DFT results

Q: What does PBEsol give for SmGd (P6_3/mmc, No. 194)?
A: The calculated density is 7.848 g/cm^3, the average nearest-neighbor distance ⟨dNN⟩ is 3.578 Å, the unit cell dimension a is 3.589 Å, the length of lattice vector c is 11.67 Å and the average distance from the Gd site to its 12 nearest neighbors is 3.584 Å.

Q: What does PET-MAD-S 1.6+D3(BJ) (machine-learned potential) give for NaCuSe (P4/nmm, No. 129) ((110) plane strained biaxially by +2.4%)?
A: The E_strain is 4.873 meV/atom and the average in-plane stress (tensile positive) is 1.679 GPa.